Relaxed structures from a DFT study of interstitial Au at the Lomer edge dislocation in Si (Fd-3m)

They can include metastable forms and reference structures, such as a clean host or a free molecule. Learned potentials proposed many of the starting structures, and made any amorphous part.

The defect in the dipole's cell (AuSi560, charge +1), relaxed in r2SCAN:
561
Lattice="19.118 -19.3038 -1.9265 19.1181 19.3038 1.9234 0 0 15.3992" pbc="T T T"
Si 19.231 -17.235 0.004
Si 21.24 -15.858 0
Si 17.46 -15.778 0.021
Si 15.893 -11.675 0.001
Si 19.631 -11.731 0.001
Si 23.46 -11.741 -0.002
Si 12.123 -11.558 0
Si 25.435 -10.384 -0.002
Si 14.046 -10.294 0
Si 17.781 -10.316 0
Si 21.549 -10.343 -0.002
Si 8.271 -6.477 -0.001
Si 12.105 -6.476 -0.001
Si 15.806 -6.315 -0.001
Si 19.492 -6.203 -0.002
Si 23.324 -6.195 -0.002
Si 27.16 -6.197 -0.002
Si 31.233 -6.05 -0.002
Si 10.188 -5.239 -0.001
Si 6.492 -5.025 -0.001
Si 13.885 -5.024 -0.001
Si 17.55 -4.816 -0.002
Si 21.344 -4.811 -0.002
Si 25.193 -4.768 -0.003
Si 29.089 -4.808 -0.002
Si 33.341 -4.738 -0.003
Au 30.323 -2.327 -0.004
Si 9.008 -1.246 -0.002
Si 11.386 -1.247 -0.001
Si 5.437 -0.765 -0.001
Si 14.964 -0.763 -0.002
Si 1.596 -0.702 -0.001
Si 18.826 -0.708 -0.002
Si 22.686 -0.666 -0.002
Si 36.003 -0.646 -0.003
Si 26.609 -0.544 -0.002
Si 32.322 -0.271 -0.003
Si 28.918 -3.291 1.847
Si 31.966 -1.692 1.823
Si 18.877 -18.581 1.926
Si 21.404 -14.492 1.927
Si 17.611 -14.448 1.946
Si 19.554 -13.084 1.934
Si 23.4 -13.137 1.926
Si 15.832 -12.984 1.928
Si 10.19 -9.016 1.925
Si 14.041 -9.012 1.926
Si 17.771 -8.985 1.926
Si 21.531 -8.961 1.928
Si 25.405 -8.975 1.942
Si 29.296 -8.936 1.924
Si 8.259 -7.75 1.925
Si 12.119 -7.748 1.925
Si 15.882 -7.624 1.926
Si 19.61 -7.563 1.926
Si 23.443 -7.581 1.931
Si 10.193 -3.995 1.924
Si 6.593 -3.726 1.925
Si 13.795 -3.725 1.925
Si 17.36 -3.462 1.924
Si 21.157 -3.445 1.924
Si 25.031 -3.374 1.924
Si 33.608 -3.344 1.91
Si 8.509 -2.477 1.924
Si 11.879 -2.478 1.925
Si 5.007 -2.095 1.925
Si 15.384 -2.095 1.924
Si 19.162 -2.051 1.924
Si 22.981 -2.022 1.923
Si 35.666 -2.002 1.922
Si 26.883 -1.919 1.916
Si 7.95 1.897 1.925
Si 12.446 1.897 1.924
Si 3.96 2.027 1.927
Si 16.443 2.024 1.924
Si 20.298 2.058 1.925
Si 24.095 2.101 1.926
Si 27.644 2.451 1.906
Si 31.021 2.501 1.926
Si 10.197 3.114 1.925
Si 6.058 3.347 1.925
Si 14.339 3.346 1.924
Si 18.283 3.441 1.924
Si 22.11 3.463 1.925
Si 25.716 3.701 1.915
Si 32.947 3.742 1.926
Si 29.314 3.992 1.921
Si 8.252 7.478 1.924
Si 12.128 7.484 1.924
Si 16.035 7.572 1.924
Si 19.878 7.562 1.924
Si 23.614 7.616 1.923
Si 27.379 7.743 1.923
Si 10.185 8.921 1.924
Si 14.054 8.936 1.924
Si 17.954 8.957 1.924
Si 21.725 8.979 1.923
Si 25.455 9.006 1.923
Si 29.309 9.009 1.923
Si 23.684 12.989 1.923
Si 16.111 13.128 1.924
Si 19.984 13.104 1.924
Si 18.124 14.499 1.924
Si 21.937 14.487 1.923
Si 27.32 -7.543 1.956
Si 34.614 2.19 1.974
Si 21.227 -15.864 3.85
Si 8.272 -6.476 3.85
Si 12.108 -6.474 3.849
Si 15.814 -6.312 3.85
Si 27.317 -6.043 3.846
Si 31.275 -6.017 3.827
Si 10.19 -5.239 3.85
Si 6.492 -5.025 3.85
Si 13.89 -5.024 3.85
Si 17.562 -4.815 3.849
Si 33.352 -4.725 3.842
Si 29.29 -4.574 3.849
Si 9.005 -1.246 3.85
Si 14.966 -0.763 3.85
Si 7.554 0.547 3.85
Si 12.836 0.547 3.85
Si 16.772 0.672 3.85
Si 20.639 0.714 3.85
Si 24.508 0.765 3.849
Si 28.122 1.221 3.836
Si 30.51 1.252 3.837
Si 14.215 4.743 3.85
Si 18.107 4.811 3.849
Si 21.924 4.817 3.85
Si 25.615 5.008 3.841
Si 29.31 5.234 3.848
Si 16.106 6.171 3.85
Si 19.973 6.196 3.849
Si 23.686 6.299 3.845
Si 27.389 6.468 3.848
Si 31.23 6.472 3.849
Si 17.957 10.346 3.85
Si 21.726 10.314 3.848
Si 25.456 10.289 3.849
Si 14.055 10.371 3.849
Si 19.883 11.738 3.849
Si 23.614 11.677 3.848
Si 12.119 11.814 3.849
Si 22.147 15.841 3.849
Si 18.358 15.866 3.847
Si 20.353 17.259 3.847
Si 19.213 -17.242 3.852
Si 17.411 -15.826 3.853
Si 15.889 -11.676 3.853
Si 19.632 -11.728 3.858
Si 23.457 -11.744 3.857
Si 12.119 -11.56 3.852
Si 25.431 -10.391 3.864
Si 14.042 -10.295 3.851
Si 17.779 -10.317 3.852
Si 21.549 -10.342 3.856
Si 19.511 -6.197 3.85
Si 23.368 -6.176 3.853
Si 21.371 -4.808 3.85
Si 25.251 -4.748 3.854
Si 11.384 -1.245 3.85
Si 5.424 -0.764 3.851
Si 1.563 -0.705 3.852
Si 18.83 -0.707 3.851
Si 22.696 -0.666 3.852
Si 35.94 -0.655 3.854
Si 26.633 -0.551 3.852
Si 32.008 -0.497 3.859
Si 3.621 0.673 3.851
Si 34.15 0.799 3.854
Si 10.195 4.574 3.85
Si 6.175 4.742 3.851
Si 33.021 5.035 3.854
Si 8.234 6.035 3.852
Si 12.154 6.039 3.85
Si 16.039 11.733 3.851
Si 18.861 -18.59 5.773
Si 17.589 -14.472 5.773
Si 21.398 -14.496 5.775
Si 19.539 -13.1 5.774
Si 23.395 -13.142 5.778
Si 15.825 -12.993 5.774
Si 10.189 -9.014 5.774
Si 14.042 -9.01 5.774
Si 17.775 -8.981 5.774
Si 21.545 -8.95 5.775
Si 25.438 -8.936 5.774
Si 29.31 -8.915 5.769
Si 8.259 -7.75 5.775
Si 12.119 -7.748 5.774
Si 15.885 -7.623 5.774
Si 19.618 -7.561 5.774
Si 23.459 -7.57 5.777
Si 27.364 -7.483 5.777
Si 10.192 -3.993 5.774
Si 6.585 -3.725 5.774
Si 13.8 -3.723 5.774
Si 17.377 -3.459 5.774
Si 21.199 -3.436 5.774
Si 25.143 -3.343 5.774
Si 33.476 -3.333 5.77
Si 29.306 -3.093 5.764
Si 8.504 -2.478 5.774
Si 11.88 -2.478 5.775
Si 4.992 -2.098 5.774
Si 15.393 -2.096 5.774
Si 19.185 -2.051 5.774
Si 23.039 -2.02 5.774
Si 35.585 -2.014 5.772
Si 27.04 -1.898 5.773
Si 31.581 -1.889 5.76
Si 7.945 1.897 5.775
Si 12.445 1.897 5.775
Si 3.949 2.024 5.776
Si 16.442 2.025 5.774
Si 20.297 2.057 5.775
Si 24.094 2.098 5.774
Si 34.544 2.12 5.782
Si 27.624 2.459 5.764
Si 31.004 2.475 5.771
Si 10.195 3.113 5.775
Si 6.051 3.344 5.776
Si 14.338 3.346 5.775
Si 18.282 3.441 5.775
Si 22.109 3.461 5.774
Si 25.703 3.71 5.769
Si 32.926 3.723 5.771
Si 29.308 3.982 5.769
Si 8.254 7.481 5.778
Si 12.129 7.486 5.775
Si 16.034 7.574 5.775
Si 19.877 7.563 5.774
Si 23.616 7.613 5.771
Si 27.377 7.741 5.774
Si 10.19 8.926 5.778
Si 14.054 8.939 5.776
Si 17.955 8.957 5.775
Si 21.727 8.977 5.773
Si 25.455 9.005 5.774
Si 29.307 9.009 5.774
Si 23.684 12.989 5.773
Si 16.119 13.141 5.772
Si 19.985 13.105 5.775
Si 18.127 14.5 5.773
Si 21.936 14.487 5.773
Si 19.212 -17.244 7.694
Si 21.225 -15.868 7.695
Si 17.41 -15.828 7.693
Si 15.891 -11.676 7.695
Si 19.635 -11.726 7.69
Si 23.467 -11.733 7.695
Si 12.12 -11.56 7.696
Si 25.446 -10.371 7.696
Si 14.043 -10.295 7.697
Si 17.78 -10.318 7.696
Si 21.553 -10.34 7.693
Si 8.271 -6.475 7.699
Si 12.11 -6.473 7.699
Si 15.818 -6.311 7.698
Si 19.52 -6.193 7.697
Si 23.385 -6.166 7.697
Si 27.343 -6.027 7.697
Si 31.275 -6.02 7.697
Si 10.19 -5.239 7.699
Si 6.49 -5.025 7.699
Si 13.892 -5.024 7.699
Si 17.568 -4.815 7.698
Si 21.383 -4.806 7.697
Si 25.276 -4.74 7.697
Si 33.343 -4.731 7.697
Si 29.311 -4.56 7.697
Si 9.003 -1.246 7.698
Si 11.383 -1.245 7.699
Si 5.418 -0.766 7.699
Si 14.968 -0.764 7.698
Si 1.55 -0.708 7.699
Si 18.837 -0.708 7.698
Si 22.708 -0.666 7.698
Si 35.916 -0.661 7.696
Si 26.653 -0.546 7.697
Si 31.97 -0.539 7.697
Si 7.55 0.545 7.699
Si 12.837 0.546 7.699
Si 3.613 0.669 7.699
Si 16.775 0.67 7.698
Si 20.645 0.712 7.698
Si 24.518 0.763 7.698
Si 34.111 0.774 7.696
Si 28.121 1.235 7.697
Si 30.504 1.242 7.697
Si 10.195 4.575 7.7
Si 6.174 4.742 7.7
Si 14.215 4.745 7.7
Si 18.105 4.812 7.699
Si 21.923 4.816 7.699
Si 25.61 5.01 7.698
Si 33.015 5.023 7.697
Si 29.307 5.225 7.698
Si 8.234 6.037 7.702
Si 12.154 6.041 7.7
Si 16.105 6.173 7.7
Si 19.972 6.196 7.699
Si 23.683 6.301 7.698
Si 27.389 6.464 7.698
Si 31.226 6.464 7.697
Si 17.957 10.35 7.698
Si 21.728 10.313 7.698
Si 25.455 10.289 7.698
Si 14.055 10.383 7.695
Si 16.041 11.74 7.698
Si 19.884 11.737 7.699
Si 23.614 11.678 7.698
Si 12.127 11.841 7.692
Si 22.125 15.843 7.698
Si 18.303 15.87 7.698
Si 20.319 17.253 7.698
Si 18.876 -18.582 9.62
Si 21.403 -14.494 9.615
Si 17.611 -14.449 9.599
Si 19.554 -13.086 9.61
Si 23.398 -13.141 9.614
Si 15.832 -12.986 9.618
Si 10.191 -9.016 9.623
Si 14.043 -9.012 9.621
Si 17.776 -8.983 9.62
Si 21.542 -8.955 9.618
Si 25.437 -8.937 9.619
Si 29.31 -8.916 9.625
Si 8.26 -7.75 9.623
Si 12.12 -7.749 9.622
Si 15.886 -7.625 9.621
Si 19.618 -7.562 9.62
Si 23.457 -7.573 9.617
Si 27.363 -7.484 9.617
Si 10.192 -3.993 9.623
Si 6.585 -3.725 9.623
Si 13.8 -3.723 9.623
Si 17.377 -3.459 9.622
Si 21.199 -3.436 9.621
Si 25.143 -3.343 9.62
Si 33.476 -3.334 9.624
Si 29.306 -3.093 9.629
Si 8.504 -2.478 9.623
Si 11.88 -2.478 9.623
Si 4.992 -2.098 9.624
Si 15.393 -2.096 9.623
Si 19.185 -2.052 9.622
Si 23.038 -2.02 9.621
Si 35.584 -2.014 9.621
Si 27.04 -1.898 9.622
Si 31.581 -1.889 9.633
Si 7.946 1.896 9.622
Si 12.446 1.897 9.623
Si 3.949 2.023 9.622
Si 16.442 2.024 9.623
Si 20.297 2.057 9.622
Si 24.094 2.097 9.622
Si 34.543 2.119 9.61
Si 27.623 2.459 9.63
Si 31.004 2.474 9.623
Si 10.196 3.112 9.623
Si 6.052 3.343 9.622
Si 14.339 3.346 9.623
Si 18.282 3.44 9.623
Si 22.109 3.46 9.623
Si 25.703 3.71 9.626
Si 32.926 3.722 9.623
Si 29.308 3.982 9.626
Si 8.259 7.49 9.623
Si 12.13 7.493 9.623
Si 16.033 7.579 9.624
Si 19.877 7.564 9.623
Si 23.616 7.612 9.625
Si 27.378 7.741 9.621
Si 10.194 8.938 9.623
Si 14.053 8.949 9.623
Si 17.954 8.96 9.623
Si 21.727 8.977 9.624
Si 25.455 9.005 9.622
Si 29.307 9.008 9.621
Si 23.682 12.991 9.622
Si 16.115 13.142 9.624
Si 19.981 13.107 9.623
Si 18.12 14.499 9.623
Si 21.932 14.487 9.623
Si 19.231 -17.235 11.541
Si 21.24 -15.859 11.543
Si 17.46 -15.778 11.523
Si 15.893 -11.676 11.544
Si 19.63 -11.732 11.542
Si 23.457 -11.746 11.537
Si 12.123 -11.559 11.547
Si 25.431 -10.392 11.53
Si 14.046 -10.294 11.546
Si 17.781 -10.317 11.545
Si 21.548 -10.345 11.541
Si 8.272 -6.476 11.548
Si 12.109 -6.475 11.547
Si 15.815 -6.314 11.546
Si 19.511 -6.198 11.544
Si 23.367 -6.178 11.541
Si 27.317 -6.044 11.548
Si 10.19 -5.239 11.548
Si 6.492 -5.026 11.547
Si 13.89 -5.025 11.547
Si 17.562 -4.816 11.546
Si 21.371 -4.809 11.544
Si 25.251 -4.749 11.539
Si 29.289 -4.575 11.545
Si 9.005 -1.246 11.547
Si 11.384 -1.246 11.548
Si 5.424 -0.765 11.547
Si 14.966 -0.763 11.546
Si 1.562 -0.705 11.546
Si 18.83 -0.708 11.546
Si 22.696 -0.667 11.544
Si 35.939 -0.655 11.539
Si 26.632 -0.551 11.543
Si 32.007 -0.497 11.535
Si 7.554 0.547 11.548
Si 12.836 0.547 11.547
Si 3.62 0.672 11.547
Si 16.772 0.671 11.547
Si 20.639 0.714 11.546
Si 24.507 0.764 11.547
Si 34.149 0.799 11.539
Si 10.197 4.575 11.546
Si 6.177 4.742 11.545
Si 14.216 4.744 11.547
Si 18.106 4.812 11.547
Si 21.924 4.817 11.547
Si 33.021 5.033 11.54
Si 29.31 5.234 11.546
Si 8.236 6.037 11.544
Si 12.155 6.04 11.546
Si 16.105 6.173 11.547
Si 19.973 6.197 11.547
Si 27.389 6.468 11.547
Si 31.23 6.471 11.545
Si 17.957 10.349 11.549
Si 21.727 10.315 11.547
Si 25.456 10.289 11.546
Si 16.041 11.74 11.549
Si 19.883 11.738 11.547
Si 23.614 11.677 11.546
Si 22.125 15.843 11.547
Si 18.303 15.87 11.548
Si 20.319 17.253 11.547
Si 31.275 -6.018 11.568
Si 33.351 -4.724 11.553
Si 28.122 1.22 11.558
Si 30.509 1.251 11.558
Si 25.615 5.007 11.554
Si 23.686 6.299 11.551
Si 14.055 10.383 11.552
Si 12.127 11.841 11.555
Si 27.321 -7.543 13.439
Si 34.615 2.19 13.419
Si 18.918 -18.575 13.473
Si 17.606 -14.455 13.472
Si 21.404 -14.493 13.471
Si 19.551 -13.089 13.471
Si 23.4 -13.137 13.469
Si 15.836 -12.981 13.473
Si 10.19 -9.016 13.473
Si 14.042 -9.013 13.472
Si 17.771 -8.986 13.471
Si 21.531 -8.962 13.467
Si 25.405 -8.976 13.453
Si 29.296 -8.936 13.47
Si 8.26 -7.75 13.473
Si 12.12 -7.749 13.473
Si 15.883 -7.624 13.472
Si 19.611 -7.564 13.47
Si 23.443 -7.582 13.464
Si 10.194 -3.995 13.473
Si 6.594 -3.727 13.473
Si 13.796 -3.726 13.472
Si 17.36 -3.462 13.471
Si 21.157 -3.446 13.47
Si 25.03 -3.376 13.47
Si 28.916 -3.294 13.547
Si 33.608 -3.344 13.484
Si 8.509 -2.478 13.472
Si 11.879 -2.479 13.472
Si 5.007 -2.096 13.474
Si 15.384 -2.095 13.472
Si 19.162 -2.051 13.472
Si 22.981 -2.022 13.472
Si 35.666 -2.002 13.471
Si 26.882 -1.92 13.479
Si 7.95 1.897 13.471
Si 12.446 1.897 13.472
Si 3.96 2.026 13.47
Si 16.442 2.025 13.472
Si 20.298 2.058 13.471
Si 24.095 2.101 13.47
Si 27.644 2.451 13.488
Si 31.021 2.5 13.469
Si 10.197 3.114 13.471
Si 6.058 3.346 13.47
Si 14.339 3.347 13.472
Si 18.283 3.441 13.472
Si 22.11 3.463 13.472
Si 25.716 3.701 13.481
Si 32.947 3.741 13.468
Si 29.314 3.992 13.474
Si 8.254 7.481 13.469
Si 12.129 7.486 13.472
Si 16.034 7.574 13.473
Si 19.878 7.562 13.472
Si 23.615 7.616 13.473
Si 27.379 7.743 13.471
Si 10.189 8.926 13.469
Si 14.054 8.939 13.472
Si 17.955 8.957 13.472
Si 21.725 8.979 13.472
Si 25.456 9.006 13.472
Si 29.309 9.009 13.471
Si 23.684 12.989 13.471
Si 16.118 13.141 13.476
Si 19.985 13.105 13.472
Si 18.126 14.5 13.474
Si 21.936 14.487 13.472
Si 31.966 -1.692 13.57
Si 7.561 0.549 15.398
Si 12.836 0.548 15.398
Si 3.64 0.677 15.398
Si 16.77 0.672 15.398
Si 20.633 0.716 15.397
Si 24.496 0.771 15.397
Si 34.363 0.965 15.396
Si 28.162 1.185 15.397
Si 30.577 1.26 15.397
Si 10.196 4.573 15.397
Si 6.176 4.741 15.397
Si 14.215 4.743 15.398
Si 18.107 4.81 15.398
Si 21.924 4.816 15.398
Si 25.613 5.013 15.397
Si 33.029 5.035 15.396
Si 29.314 5.239 15.397
Si 8.234 6.035 15.396
Si 12.154 6.038 15.397
Si 16.106 6.171 15.398
Si 19.973 6.196 15.398
Si 23.683 6.302 15.397
Si 27.391 6.47 15.397
Si 31.235 6.473 15.396
Si 17.957 10.346 15.397
Si 21.726 10.315 15.397
Si 25.456 10.289 15.397
Si 14.055 10.371 15.398
Si 16.039 11.732 15.396
Si 19.883 11.738 15.397
Si 23.614 11.678 15.396
Si 12.119 11.813 15.399
Si 22.148 15.84 15.397
Si 18.358 15.866 15.399
Si 20.354 17.259 15.398
